{"compound": "HgCd2O3", "space_group": "R-3m", "method": "hybrid DFT (HSE06)", "computed smallest valence-to-conduction band separation at the same k-point [eV]": 1.48, "computed band gap with SOC [eV]": 1.34}
{"compound": "Ir1 Ni1", "space_group": "R-3m", "method": "DFT (r2SCAN)", "mass per unit volume [g/cm^3]": 16.37, "signed distance to the hull of all other phases (positive above) [meV per atom]": 42, "cohesive energy (E_coh) [eV per atom]": 5.87, "N(E_F) [per eV per atom]": 1.08}
{"compound": "spinel nickel cobalt sulphide", "method": "DFT (r2SCAN)", "formation enthalpy [eV per atom]": -0.54}
{"compound": "NiMoO3", "space_group": "P1", "method": "r²SCAN+U", "mass per unit volume [g/cm^3]": 6.21, "signed distance to the hull of all other phases (positive above) [meV per atom]": 103}
{"compound": "orthorhombic MnNiGe", "space_group": "Pnma", "method": "DFT (r2SCAN)", "volume per atom [Å3/atom]": 13.2}
{"compound": "Ge2 O6 Si1", "space_group": "P42/mnm", "system": "compare: mixture", "method": "DFT (LDA)", "DFT-LDA bandgap E_g [eV]": 2.88}
{"compound": "Li4ZnTi8V4N17", "space_group": "I4/m", "method": "DFT-PBEsol", "bulk modulus B [GPa]": 243}
{"compound": "C1 Cr2 Ga2", "space_group": "P63/mmc", "method": "DFT (r2SCAN)", "volume per atom [Å3/atom]": 12.5}